Computed values

SiO2(101) surface (α-cristobalite) bearing 4.9 OH/nm² as single silanols, reaction O-AlEt2* + H2O + H2O → O-AlEt(OH)* + C2H6 + H2O (co-reactant's ligand exchange; following O-H* + AlEt3 → O-AlEt2* + C2H6; the grafted Al is bonded to one O and one OH of the surface), 1.63 nm² simulation cell by r²SCAN+rVV10 → zero-point vibrational contribution to the activation energy out of the adsorbed precursor state -0.09 eV, zero-point vibrational energy (ZPVE) correction to the TS energy, relative to the separated reactants 0.11 eV, zero-point correction to the co-adsorption energy of both molecules before reaction 0.20 eV, ΔZPE of reaction (separated reactants → separated products) 0.07 eV
Ge(100)-(2×1):H with one H per dimer atom, etch step (*Ge)2(*GeH)GeH + H2O(g) + H2O(g) → (*Ge)(*GeH)GeH(OH) + *GeH + H2O(g) (H2O breaking the Ge-Ge back bond, with a second H2O as the proton's relay), lateral cell size: 1.28 nm² by r²SCAN+rVV10 → barrier ZPE correction (referenced to the adsorbed initial state) -0.10 eV, zero-point vibrational energy (ZPVE) contribution to the transition state energy relative to isolated reactants 0.02 eV, ΔE_ZPE (coadsorption of both molecules, before reaction) 0.12 eV, ΔZPE of reaction (isolated reactants to isolated products) -0.01 eV
F-terminated Si(100)-(2×1), one F per dimer atom, etch step (*Ge)SiF3 → *GeF + SiF2(g) (SiF2 leaving; once the site has reacted with 2 F2; Ge in place of three of the site's Si neighbours), in-plane supercell area: 1.18 nm2 by r²SCAN+rVV10 (remark: the saddle may be that of another motion) → ΔZPE‡ -0.08 eV
otherwise bare Si(001)-(2×1), reaction SiH2Cl* → SiHCl* + H* (decomposition of an adsorbed fragment; the group's H moves to a surface Si atom that is three or more bonds from its site, and its Si atom bonds to a surface Si atom that is two bonds from its site) at the two atoms of one dimer (Si-SiH2Cl and Ge-Cl), 2.36 nm² simulation cell by r²SCAN+rVV10 (remark: a bare dimer is flat rather than buckled in some state; its electronic state is in doubt) → zero-point energy difference between transition state and initial state -0.10 eV